First-principles data

Zr3TiO8 in P-43m by DD-r2SCANH → calculated band-gap energy 5.6 eV
MnV₅B₈ in C2, -1.5% equibiaxial strain in (100), other strain components zero by r2SCAN → net spin moment 0.2 μ_B/atom
TaMnPtRh in I4̄m2 by PET-OMat-S (machine-learned potential) → arithmetic mean of the Voigt and Reuss shear moduli 87.96 GPa, E_VRH 225.7 GPa, Γ-point frequency of the computational cell's topmost phonon branch 210.6 cm⁻¹, Poisson's ratio (Voigt–Reuss–Hill average) 0.283, longitudinal sound speed in the polycrystalline material 4.437 km/s, polycrystalline transverse sound velocity 2.441 km/s
Cu₂GaAlSe₄ in Aem2, +3.6% equibiaxial strain in (001), other strain components zero by SG4 → strain energy per atom 23.46 meV per atom, direction-averaged in-plane stress σ_ip (positive for tension) 4.572 GPa
Zr in Fm-3m by rVV10 → C33 115.5 GPa, C44 50.88 GPa, Poisson's ratio (Voigt–Reuss–Hill average) 0.341, longitudinal sound speed in the polycrystalline material 4.608 km/s, polycrystalline transverse sound velocity 2.262 km/s, Debye temperature from elastic wave velocities 264.1 K [experimental value: Zr (P63/mmc): longitudinal speed of sound 4.65 km/s (polycrystal, 293 K), Debye temperature 291 K (calorimetric, low-temperature limit); Zr (hexagonal, P63/mmc): transverse speed of sound 2250 m/s (298 K); Zr (α (hcp), P63/mmc): Poisson's ratio 0.35 (298 K)]
Hf₄Cr₂IrRh in P4/mmm by SevenNet-l3i5 (machine-learned potential) → C44 19.10 GPa, Poisson's ratio (Voigt–Reuss–Hill average) 0.428, longitudinal sound speed in the polycrystalline material 3.793 km/s, polycrystalline transverse sound velocity 1.342 km/s, Debye temperature from elastic wave velocities 176.3 K
Au₄Ag₂Cd₃ in C2/m, (010)-plane biaxial strain: -2.4% by PBEsol+D3(BJ) → mean density of states in a window of roughly ±0.2 eV centred on E_F 0.312 states/eV per atom
Cs₂CaCu₂S₄ in C2/m by LDA → mean atomic volume 23 Å3/atom
Cs2InCl5 in P4/mmm, +1% uniaxial strain along [100] by HSE06 → calculated direct band gap 4.416 eV, strain energy per atom 0.189 meV per atom, uniaxial stress (+ tensile, − compressive) 0.156 GPa
Al₅P₄Sb in R3m by PBEsol → mean atomic volume 22 Å3/atom
Mo₅Al₂C₃ in R3̄m, using the Cr₅Al₂C₃ cell parameters by PBEsol → mean density of states in a window of roughly ±0.2 eV centred on E_F 0.567 states/eV per atom
Sc₃HfCo₄ in Pmmm, (001)-plane biaxial strain: -1.5% by PBEsol+DMFT → calculated band-gap energy 0.0 eV